Calculated properties

Interstitial nitrogen in GaN (q = +2, S = 1/2, approximately C1 symmetry) was studied in DD-PBE0 on HSE06 geometries, where its integrated spin density summed over all Ga sites equals 0.09 electrons and its integrated spin density summed over all N sites equals 0.92 electrons.
The titanium-vacancy pair (Ti_Ga–v_Ga) in monoclinic Ga2O3 (charge 0, spin 1, on the Ga site with 4 O at a mean 1.84 Å and the Ga site with 4 O at a mean 1.84 Å, about C2h symmetry) was studied in r2SCAN on HSE06 geometries, where its integrated spin density summed over all Ga sites equals -0.04 electrons, its integrated spin density summed over all O sites equals 2.04 electrons and its integrated spin density summed over all Ti sites equals 0.00 electrons.
The tin-vacancy pair (Sn_In–v_In) in ZnGaInO4 in P2/m, #10 (row-ordered Ga/Zn, charge state -1, S = 1/2, at the In site (6 O, average distance 2.19 Å) and the In site (6 O, average distance 2.19 Å), approximately C1 symmetry) was studied in HSE06 hybrid DFT, where its integrated spin density summed over all Ga sites equals 0.00 electrons, its integrated spin density summed over all In sites equals -0.01 electrons, its integrated spin density summed over all O sites equals 1.00 electrons, its integrated spin density summed over all Sn sites equals 0.00 electrons and its integrated spin density summed over all Zn sites equals 0.01 electrons.